Within PET-MAD-S 1.6 (machine-learned potential), Sr2RuAuZn6 (space group C2/m) (remark: doubtful; without LO-TO splitting) is found to have a top zone-centre optical mode of 309 cm-1. tetragonal Sc2ZnAl (space group #123) was studied in DFT-HSE06 (remark: without LO-TO splitting), where its top zone-centre optical mode equals 278 cm-1. tetragonal ordered BaMg0.5Zn0.5As2 (space group #119) was studied in PET-MAD-S 1.6 (machine-learned potential) (remark: without LO-TO splitting), where its top zone-centre optical mode equals 314 cm-1. Within DFT-r2SCAN, Mg3Cd3Se4Te2 (space group P3m1) (remark: without LO-TO splitting) is found to have a top zone-centre optical mode of 319 cm-1. PtCo3 (space group Pm-3m) (on the lattice of PtCu3) was studied in DFT-r2SCAN (remark: without LO-TO splitting), where its top zone-centre optical mode equals 212 cm-1. triclinic C48H20Cl4 (space group #2) was studied in PET-MAD-S 1.6+D3(BJ) (machine-learned potential) (remark: doubtful: the cell isn't fully relaxed; without LO-TO splitting), where its top zone-centre optical mode equals 3235 cm-1. Within PET-MAD-S 1.6 (machine-learned potential), orthorhombic Ca4RhGa3 (space group #25) (remark: without LO-TO splitting) is found to have a top zone-centre optical mode of 234 cm-1. Within EAM (force field), Ti3Au (space group Pm-3m) (on the lattice of Ti3Cu) (remark: without LO-TO splitting) is found to have a top zone-centre optical mode of 309 cm-1.